Calculated properties

Ba8V7O22 (C2/m); r2SCAN+U+rVV10; density ρ: 5.49 g/cm^3; energy above the lowest-energy combination of other phases: -2 meV atom⁻¹
KFeP (P4/nmm); r2SCAN+rVV10; density ρ: 2.66 g/cm^3; energy above the lowest-energy combination of other phases: -25 meV atom⁻¹; crystal binding energy relative to isolated atoms: 3.57 eV atom⁻¹; density of states at the Fermi energy: 0.56 per eV per atom
Al₂CTa₃ (P4₁32); r2SCAN meta-GGA; density ρ: 11.50 g/cm^3; energy above the lowest-energy combination of other phases: -3 meV atom⁻¹; crystal binding energy relative to isolated atoms: 6.97 eV atom⁻¹; density of states at the Fermi energy: 0.28 per eV per atom
BiGaO₄ (Cmmm); r2SCAN meta-GGA; density ρ: 8.07 g/cm^3; energy above the lowest-energy combination of other phases: 80 meV atom⁻¹; crystal binding energy relative to isolated atoms: 4.10 eV atom⁻¹
pyrochlore Ge₂Lu₂O₇ (Fd3̄m); r2SCAN+rVV10; density ρ: 8.59 g/cm^3; energy above the lowest-energy combination of other phases: -65 meV atom⁻¹; crystal binding energy relative to isolated atoms: 6.30 eV atom⁻¹
Ti2Ir3Si4 (Cmce); r2SCAN meta-GGA; density ρ: 10.08 g/cm^3; energy above the lowest-energy combination of other phases: 95 meV atom⁻¹; crystal binding energy relative to isolated atoms: 6.31 eV atom⁻¹; density of states at the Fermi energy: 0.26 per eV per atom
AgZnZr (P4/nmm); r2SCAN meta-GGA; density ρ: 8.19 g/cm^3; energy above the lowest-energy combination of other phases: 110 meV atom⁻¹; crystal binding energy relative to isolated atoms: 3.45 eV atom⁻¹; density of states at the Fermi energy: 0.76 per eV per atom
Ga₂Sc (Imma); r2SCAN meta-GGA; density ρ: 5.77 g/cm^3; energy above the lowest-energy combination of other phases: -17 meV atom⁻¹; crystal binding energy relative to isolated atoms: 3.86 eV atom⁻¹; density of states at the Fermi energy: 0.51 per eV per atom
MoTiV₂ (Immm); r2SCAN+rVV10; density ρ: 6.96 g/cm^3; energy above the lowest-energy combination of other phases: 39 meV atom⁻¹; crystal binding energy relative to isolated atoms: 5.24 eV atom⁻¹; density of states at the Fermi energy: 1.06 per eV per atom
STeZn₂ (I4̄2d); r2SCAN+rVV10; density ρ: 5.16 g/cm^3; energy above the lowest-energy combination of other phases: 37 meV atom⁻¹; crystal binding energy relative to isolated atoms: 2.95 eV atom⁻¹
Pt₉SbZn₂ (P4/mmm); r2SCAN meta-GGA; density ρ: 18.10 g/cm^3; energy above the lowest-energy combination of other phases: 17 meV atom⁻¹; crystal binding energy relative to isolated atoms: 5.04 eV atom⁻¹; density of states at the Fermi energy: 0.59 per eV per atom
LaLu₇O₃₂Ta₈ (C2); r2SCANh; density ρ: 9.51 g/cm^3; energy above the lowest-energy combination of other phases: 7 meV atom⁻¹
BiInSe₃ (Ama2); rev-vdW-DF2; density ρ: 5.98 g/cm^3; energy above the lowest-energy combination of other phases: 29 meV atom⁻¹
CrLiO₄Ti (Imma); r2SCAN meta-GGA; density ρ: 3.97 g/cm^3; energy above the lowest-energy combination of other phases: -7 meV atom⁻¹; crystal binding energy relative to isolated atoms: 5.84 eV atom⁻¹
Au₃Bi₄Tm₃ (I4̄3d); r2SCAN meta-GGA; density ρ: 12.75 g/cm^3; energy above the lowest-energy combination of other phases: 62 meV atom⁻¹
Pb₂Se₄Si (P2₁/c); r2SCAN meta-GGA; density ρ: 6.01 g/cm^3; energy above the lowest-energy combination of other phases: -20 meV atom⁻¹; crystal binding energy relative to isolated atoms: 3.55 eV atom⁻¹